{"compound": "VCo", "space_group": "Pm-3m", "method": "PET-OMat-S (machine-learned potential)", "remark": "without LO-TO splitting", "ω_max(Γ) [cm⁻¹]": 220}
{"compound": "Mo₂RhC", "space_group": "P6₃/mmc", "method": "MACE-MPA-0 (machine-learned potential)", "remark": "without LO-TO splitting", "ω_max(Γ) [cm⁻¹]": 384}
{"compound": "Rb₂K₃AgO₂Te", "space_group": "Pmm2", "method": "r²SCAN+D4", "cell volume per atom [Å^3/atom]": 31.3}
{"compound": "NbCu₂", "space_group": "I4/mmm", "method": "DFT (PBEsol)", "elastic tensor component C33 [GPa]": 218.3, "elastic tensor component C44 [GPa]": 113.1, "isotropic Poisson ratio (VRH)": 0.341, "polycrystalline longitudinal sound velocity [km/s]": 5.320, "polycrystalline transverse sound velocity [km/s]": 2.613, "elastic Debye temperature θ_D [K]": 367.3}
{"compound": "CaWSe₄", "space_group": "I4₁/a", "method": "LC-ωPBE+SOC", "calculated minimum vertical band gap [eV]": 5.538}
{"compound": "NaZnBi", "space_group": "P6₃mc", "method": "DFT (r2SCAN)", "remark": "doubtful: it includes the strain energy of another functional's geometry", "ΔH_f [eV per atom]": -0.29}
{"compound": "LiGeP", "space_group": "R3m", "method": "WC", "calculated minimum vertical band gap [eV]": 1.385}
{"compound": "PbZn₃S₂Te₂", "space_group": "R3m", "method": "DFT (r2SCAN)", "cell volume per atom [Å^3/atom]": 26.8}